DFT results

Within r2SCAN, SbTeCl (P3m1) is found to have a density of 4.83 g/cm³, an energy above competing phases of 1 meV/atom and a cohesive energy of 2.57 eV/atom. Within r2SCAN, Na3MoS3 (C2/m) is found to have a density of 2.70 g/cm³ and a cohesive energy of 3.59 eV/atom. Np3Ir4Ge4 (Immm) was studied in r2SCAN, where its density equals 14.50 g/cm³, its energy above competing phases equals 91 meV/atom, its cohesive energy equals 5.88 eV/atom and its states at Fermi level equals 0.65 per eV per atom. NaMn2O4 (C2/m) was studied in PBE, where its density equals 4.16 g/cm³, its energy above competing phases equals 50 meV/atom, its cohesive energy equals 4.75 eV/atom and its states at Fermi level equals 0.13 per eV per atom. CsMgI3 (Pm-3m) was studied in rev-vdW-DF2, where its density equals 4.52 g/cm³ and its energy above competing phases equals 45 meV/atom. BiCuF6 (P42/m) was studied in r2SCAN, where its density equals 6.54 g/cm³, its energy above competing phases equals 50 meV/atom and its cohesive energy equals 3.52 eV/atom. Ra4CuO5 (Cmcm) was studied in r2SCAN+rVV10, where its density equals 8.35 g/cm³, its energy above competing phases equals 17 meV/atom and its cohesive energy equals 4.79 eV/atom. KLi2Bi (R-3m) was studied in r2SCAN, where its density equals 3.68 g/cm³ and its cohesive energy equals 2.17 eV/atom. Experimentally, LiTaO3 (trigonal, R3c) has a density of 7.451 g/cm³ (293 K). Within PBE, ilmenite-type lithium metatantalate (R-3) is found to have a density of 6.78 g/cm³, an energy above competing phases of 37 meV/atom and a cohesive energy of 6.49 eV/atom. Li2GaBO4 (C2221) was studied in r2SCAN, where its density equals 3.60 g/cm³, its energy above competing phases equals 27 meV/atom and its cohesive energy equals 5.31 eV/atom. Within r2SCAN+rVV10, RbCrBr3 (P21/c) is found to have a density of 4.22 g/cm³, an energy above competing phases of -5 meV/atom and a cohesive energy of 3.22 eV/atom. Experiment gives EuSF (P4/nmm) a density of 6.669 g/cm³ (tetragonal PbFCl type, X-ray density). EuSF (P4/nmm) was studied in r2SCAN, where its density equals 6.36 g/cm³, its energy above competing phases equals 76 meV/atom, its cohesive energy equals 4.91 eV/atom and its states at Fermi level equals 0.89 per eV per atom. (NH4)2(Br2)Br2 (I4/mmm) was studied in r2SCAN+rVV10, where its density equals 2.53 g/cm³, its energy above competing phases equals 23 meV/atom and its cohesive energy equals 2.93 eV/atom. NaSrSe2 (R-3m) (no spin) was studied in r2SCAN, where its density equals 3.93 g/cm³, its cohesive energy equals 3.41 eV/atom and its states at Fermi level equals 1.243 per eV per atom. SrB2O3F2 (P212121) was studied in r2SCAN, where its density equals 4.09 g/cm³, its energy above competing phases equals 9 meV/atom and its cohesive energy equals 6.25 eV/atom. Within r2SCAN+rVV10, Li2SnSiS4 (Cm) is found to have a density of 2.93 g/cm³, an energy above competing phases of 14 meV/atom and a cohesive energy of 4.00 eV/atom.